Calculated properties

Q: What does LDA give for the As_S defect (site 2 of 3) in Cd₄S₃Te in R3m (1 in 12) (remark: doubtful: it includes the strain energy of another functional's geometry)?
A: The energy of substitution is 1.93 eV.